Calculated properties

formula; case; method; result
gaseous AsH2(NEtMe); -; PBE0-D3(BJ); "shortest As-H bond length (center to ligand) 1.521 Å; maximum As-H distance between the central atom and its ligands 1.540 Å; As-N bond distance, center to ligand 1.846 Å; intrinsic atomic orbital charge on the central As 0.35 e; atoms-in-molecules (AIM) charge of the central As atom 1.05 e"
gaseous AsH2(NHtBu); name: (tert-butylamino)arsine; ωB97X-D3(BJ); "smallest arsenic–hydrogen internuclear separation (central atom to ligand) 1.521 Å; longest As–H distance from the central atom to a ligand 1.531 Å; As–N distance 1.837 Å; angle H-As-H 92 deg; smallest hydrogen–arsenic–nitrogen angle 98 deg; widest H–As–N angle 102 deg"